At the HSE12 level, a (101)-oriented surface of zirconium copper arsenide (Zr4CuAs) (P4/mcc) (d_slab = 6.2 Å) shows a work function of 3.5 eV.
At the DFT (LDA) level, an isolated sheet of SbSeCl (C2/m) (layer number N = 1) shows an E_vac − E_VBM of 6.2 eV.
At the DFT (r2SCAN) level, a substitutional zinc impurity at the germanium site in calcium ruthenium germanide (Ca3Ru4Ge4) (I-43m) (substituted fraction x = 1/12) shows a D(E) averaged from about 0.4 eV below to about 0.4 eV above EF of 0.521 states/eV per atom.
At the DFT (LDA) level, a sheet of Sb4STe5 (Cm) (3 layers) (remark: doubtful) shows an E_vac − E_VBM of 4.6 eV.